Simulation summary

| Compound | Case | Method | Remark | Result |
|---|---|---|---|---|
| scandium and niobium co-doped HfO2, monoclinic P21/c polymorph, 6.25% and 6.25% of cation sites respectively | stress-free, one quasi-random Hf28Sc2Nb2O64 cell | DFT-LDA | not checked against measurements | calculated band gap (counting any defect levels) 3.09 eV |
| the reaction CH3N(CH)CH3* → CH3N(C)CH3* + H* on Ru(0001) | - | harmonic transition-state theory on rev-vdW-DF2 | this method missed its lab check on barriers | log10 of the forward rate constant in s⁻¹ (200 °C) 13.0; log10 of the forward rate constant in s⁻¹ (300 °C) 13.1; log10 of the forward rate constant in s⁻¹ (400 °C) 13.1; log10 of the backward rate constant in s⁻¹ (300 °C, per site at unit coverages) 5.9 |